Within LDA, TiAlB4 (space group P6/mmm, hexagonal) (1 + 1 superlattice) is found to have a formation energy from the elements of -0.54 eV/atom. In4CN2O (space group I-42m, tetragonal) was studied in SOGGA, where its V/N equals 15.8 Å3/atom.